Crystal, Theory, Remark, Result
"a-S-Ge (46 at.% Ge, balance S)", r2SCAN+rVV10, a learned potential made the glass; this method failed its lab check; its conductivities tend to be low, κAF(600 K) 0.257 W/(m·K)
amorphous silicon magnesium oxide (Si0.59Mg0.41O1.59), r2SCAN+rVV10, a learned potential made the glass; this method failed its lab check; its conductivities tend to be low, κAF(100 K) 0.483 W/(m·K); κAF(150 K) 0.697 W/(m·K); κAF(200 K) 0.844 W/(m·K); κAF(250 K) 0.946 W/(m·K); κAF(400 K) 1.12 W/(m·K); κAF(500 K) 1.18 W/(m·K)
"a-Se-Sb-Te (25 at.% Sb and 21 at.% Te, balance Se)", r2SCAN+rVV10, a learned potential made the glass; this method failed its lab check; its conductivities tend to be low, κAF(600 K) 0.172 W/(m·K)
amorphous tantalum titanium niobium oxide (Ta0.77Ti0.16Nb0.07O2.42), r2SCAN+rVV10, a learned potential made the glass; this method failed its lab check; its conductivities tend to be low, κAF(100 K) 0.368 W/(m·K); κAF(150 K) 0.503 W/(m·K); κAF(200 K) 0.600 W/(m·K); κAF(250 K) 0.671 W/(m·K); κAF(400 K) 0.794 W/(m·K); κAF(500 K) 0.836 W/(m·K)
"a-Te-S-Ge (39 at.% S and 19 at.% Ge, balance Te)", r2SCAN+rVV10, a learned potential made the glass; the alloy has partly unmixed; this method failed its lab check; its conductivities tend to be low, κAF(600 K) 0.149 W/(m·K)
a-SiN0.124 (2.512 g/cm3), r2SCAN+rVV10, a learned potential made the glass; this method failed its lab check; its conductivities tend to be low, κAF(600 K) 0.857 W/(m·K)
"a-Se-Sb-S-Ge (20 at.% Sb, 16 at.% S and 14 at.% Ge, balance Se)", r2SCAN+rVV10, a learned potential made the glass; this method failed its lab check; its conductivities tend to be low, κAF(600 K) 0.153 W/(m·K)
amorphous Pb38Nb32Bi30 oxide, r2SCAN+rVV10, a learned potential made the glass; this method failed its lab check; its conductivities tend to be low, κAF(100 K) 0.246 W/(m·K); κAF(150 K) 0.317 W/(m·K); κAF(200 K) 0.370 W/(m·K); κAF(250 K) 0.409 W/(m·K); κAF(400 K) 0.471 W/(m·K); κAF(500 K) 0.491 W/(m·K)
amorphous aluminum silicon tellurium oxide (Al0.21Si0.1Te0.69O1.895), r2SCAN+rVV10, a learned potential made the glass; this method failed its lab check; its conductivities tend to be low, κAF(600 K) 0.626 W/(m·K)
amorphous B29N25H23Si23 at 1.845 g/cm³, r2SCAN+rVV10, a learned potential made the glass; this method failed its lab check; its conductivities tend to be low, κAF(600 K) 0.889 W/(m·K)
amorphous Ti-doped HfO2 (20 cation % Ti), r2SCAN+rVV10, a learned potential made the glass; this method failed its lab check; its conductivities tend to be low, κAF(600 K) 1.02 W/(m·K)
"a-Ge-Te-S-Sn (23 at.% Te, 17 at.% S and 10 at.% Sn, balance Ge)", r2SCAN+rVV10, a learned potential made the glass; this method failed its lab check; its conductivities tend to be low, κAF(600 K) 0.206 W/(m·K)